[PET-OMat-S (machine-learned potential)] (11-20)-oriented GaInP2 surface (P3m1, trigonal), 8.0 Å film: γ_surf = 0.52 J/m²
[r2SCAN] zinc-blende InSb (F-43m), (110) surface, 13.9 Å film: γ_surf = 0.44 J/m²
[r2SCAN] stishovite (SiO2) (P42/mnm), (100) surface, 8.5 Å film: γ_surf = 1.33 J/m² [observed: SiO2 (phase not stated): mean surface energy 0.287 J/m²]
[PW91] (010)-oriented GeO4Ti surface (Cmmm, orthorhombic), 6.4 Å film (remark: doubtful: it includes the strain energy of another functional's geometry): γ_surf = 0.57 J/m²
[PBE] (010)-oriented C6Ge2SiSn3 surface (Cm, monoclinic), 15.3 Å film: γ_surf = 1.76 J/m²
[PET-OMat-S (machine-learned potential)] (010)-oriented PdSi2Ti surface (Pmc21, orthorhombic), 14.4 Å film: γ_surf = 1.28 J/m²
[SevenNet-0 (machine-learned potential)] (11-20)-oriented NiAs-type PtSb surface (P63/mmc, hexagonal), 4.2 Å film: γ_surf = 0.41 J/m²
[MACE-MPA-0 (machine-learned potential)] GaAlN2 (Pmn21), (100) surface, 6.3 Å film: γ_surf = 1.80 J/m²
[PET-OMAD-S (machine-learned potential)] C49 TiSi2 (Cmcm), (001) surface, 7.2 Å film: γ_surf = 1.86 J/m²
[PBEsol] Ru (Fm-3m), (001) surface, 15.2 Å film (remark: doubtful: it includes the strain energy of another functional's geometry): γ_surf = 3.41 J/m²
[LDA] molybdenum phosphide (MoP) (P-6m2, hexagonal), (11-20) slab, 4.8 Å film: γ_surf = 2.70 J/m²
[LDA] (11-20)-oriented N2NbTa surface (P-6m2, hexagonal), 8.9 Å film (remark: doubtful: it includes the strain energy of another functional's geometry): γ_surf = 3.26 J/m²